Computed values

HSE06 on r2SCAN+rVV10 geometries run on freestanding HfO2 membrane with (-101) faces and 8 cation layers, derived from the monoclinic P21/c polymorph, 2 N substituted for 3 O, 1× per 35 Å² surface cell on each side (remark: not checked against measurements; the k-mesh can miss a band edge) finished: ionization energy averaged over both surfaces = 7.05 eV, EA (average of both surfaces) = 1.86 eV, calculated VBM–CBM gap (counting any surface states) = 5.19 eV
r2SCAN+rVV10 run on a free-standing (011) film of 8 cation layers cut from polar orthorhombic (Pca21) ZrO2, polar axis c, with 3 × (O replaced by 2 F) on each face per 38 Å² cell (remark: not checked against measurements; the k-mesh can miss a band edge) finished: ionization energy at the positive polar face = 8.10 eV, E_vac − E_VBM at the negative polar surface = 9.83 eV, EA of the positively polarized surface = 4.14 eV, electron affinity χ of the negatively poled surface = 5.87 eV, calculated VBM–CBM gap (counting any surface states) = 3.96 eV
HSE06 on r2SCAN+rVV10 geometries run on substrate-free Hf0.5Zr0.5O2 film with a thickness of 8 cation layers, cut parallel to the (010) plane of the polar Pca21 crystal, P along c, Hf and Zr ordered on alternate planes, F substituted for 2 O per 27 Å² on each face, 2 F per O removed (remark: this method missed its lab check; the k-mesh can miss a band edge) finished: mean bulk-based ionization potential (IP) of the top and bottom surfaces = 8.58 eV